- Si-Si oxidation in SiH(SiH3)(OH)-SiH3 (Si cluster model) by aqueous H2O2 + HCl, extra explicit H2O: 3, etchant: 1 M and preassociated, oxidation: multistep: PBE0-D3(BJ)/SMD//B3LYP-D4 (remark: this method missed its lab check) reactant-complex free energy at 25 °C, referenced to the free reactants 11.3 kJ/mol, ΔG(separated reactants → TS1) for Si-O formation with 2 H transfers at 25 °C 52.9 kJ/mol, G(adduct intermediate) − G(separated reactants) at 25 °C 43.9 kJ/mol, Gibbs energy of the second transition state relative to the separated reactants (2 Si-O bonds form, Si-Si breaks, O-O breaks and H transfer, 25 °C) 97.3 kJ/mol, G_rel of the product complex (25 °C, reference: infinitely separated reactants) -498.7 kJ/mol
- aqueous reaction Si(NH2)2(OH)-NH2 + F⁻ + NH4⁺ (Si–N cleavage, silicon nitride cluster model), 3 additional explicit water molecules, 1 M preassociated etchant, associative pathway: ωB97M-V/SMD//B3LYP-D4 (remark: this method missed its lab check) electronic energy change on forming the reactant complex from the isolated reactants -50.2 kJ/mol, relative electronic energy of TS1 (Si–F bond forming, separated reactants = 0) -18.8 kJ/mol, electronic energy of the adduct intermediate relative to the separated reactants -81.4 kJ/mol, electronic energy of the second transition state (Si–N bond breaking) with respect to the isolated reactants -52.7 kJ/mol, electronic energy of the post-reaction complex with respect to the separated reactants -123.3 kJ/mol
- monoclinic HfO2, Al_Hf–Y_Hf pair, charge -2, atom: O with 1 Al at 1.86 Å, 1 Hf at 2.07 Å and 1 Y at 2.24 Å, 1.9 Å from the defect: r²SCAN net Bader charge on O in the ground state -1.45 e, shift in the QTAIM atomic charge of O from its value in the defect-free crystal -0.16 e
- HF-modified H-Si(111) (originally one H on each top Si, 3.5 HF/nm² added), recoil ejection of F from the surface, PKA: F with 1 F–Si bond to the surface, depth from topmost atom: 0.28 Å, E_PKA = 4.66 eV, direction: outward normal, cell: 1.15 nm², temperature: 0 K, one trajectory: r2SCAN molecular dynamics (remark: may be off, as the trajectory didn't conserve energy well) off-normal angle of the F3Si trajectory as it gets clear of the surface 58 °, in-plane centre-of-mass kinetic energy of the F3Si group as it comes free 0.18 eV, kinetic part of the F3Si rovibrational energy at escape 1.03 eV, slab kinetic energy as F3Si clears the surface 0.20 eV, displacement of the most displaced slab atom as the departing F3Si clears the surface 0.18 Å
- Y2Si2O7 in non-crystalline form, one Kr atom, lowest-energy interstitial site of one cell, centre 2.5 Å from the nearest pristine host atom, shortest contact with the host Kr···O 2.76 Å, static configuration: r2SCAN+rVV10 (remark: a learned potential made the glass) net charge on the Kr atom by Bader partitioning 0.01 e, largest atomic displacement u_max (glass atoms only) 0.32 Å, energy cost of deforming the glass 0.37 eV
- ordered GeSe0.25S0.75 [P-1], vanadium replacing Ge, ordered alloy, Wyckoff position 2i, coordinated by 3 S at an average distance of 2.44 Å: HSE (remark: this charge state isn't settled) d_min(V–S), q = 0 2.47 Å, displacement of V from the lattice site in charge state 0 0.73 Å, d_min(V–S), q = -1 2.46 Å, displacement of V from the lattice site in charge state -1 0.79 Å
- HfO2/SiO2/Si(001), Hf atom (bonded to 5 O at 1.91 to 2.17 Å; 2.5 Å from the defect's centre; at the SiO2/HfO2 interface nearest the channel's upper face) at an O vacancy (charge 0; 0.9 Å into the amorphous SiO2 from the SiO2/HfO2 interface nearest the channel's upper face) in a stack: HSE06 ΔSCF (remark: atoms' shifts narrowly missed their lab check; one small model of the interface; includes a wider rearrangement of the stack; its carriers may lie in a trap of the stack's own; atoms move off their sites; a lower structure may be missing; a final state kept from drawing electrons into an empty level; the frozen core made Hf's shifts 21% too large in test molecules) Hf 4f binding energy shift relative to the average inside the defect-free amorphous HfO2 0.25 eV
- zinc-blende AlAs [F-43m], Ge on As's site, charge +1, 2 unpaired electrons, no free-carrier scattering, 1e20 defects/cm³: HSE06 (partly with r2SCAN force constants) + T-matrix and Boltzmann transport (remark: the same calculation in r2SCAN missed its lab check on dopants that give free carriers; the defect's scattering is probably a little low; leaves out scattering by the defect's spin or reorientation; rough, as its electronic state depends on the k-points) relative lowering of the 300 K lattice thermal conductivity 68 %, defect-induced thermal resistivity at 300 K 22 m K/kW